[r2SCAN with HSE06 band edges] post-titanite CaGe2O5, Ge_{Ca}: transition level above valence band (+2/0) = 2.98 eV, transition level below conduction band (+2/0) = 1.90 eV
[DD-RSH-CAM] SrMgB2O5 (space group P2_1/c), V_{Sr}: transition level above valence band (0/-1) = 2.52 eV, transition level below conduction band (0/-1) = 6.47 eV, transition level above valence band (-1/-2) = 3.19 eV, transition level below conduction band (-1/-2) = 5.80 eV